DFT results

crystal	space group	functional	wavelength (dip in reflectance) [nm]	reflectance (dip in reflectance) [%]
LaSr2Se3	No. 164	r2SCAN+rVV10	520	6
YSb3	No. 25	r2SCAN+rVV10	630	54
Ga2Pd7La3	No. 139	r2SCAN	490	45
Zn5Zr2Sc	No. 139	r2SCAN	630	47
CaLa2Au3	P4/mmm	r2SCAN	410	22
Hf2Ir3Pt3	Pmmm	r2SCAN	550	46
Pd3Zr	No. 194	r2SCAN	740	47
SnAuZr4C2	No. 187	r2SCAN	660	43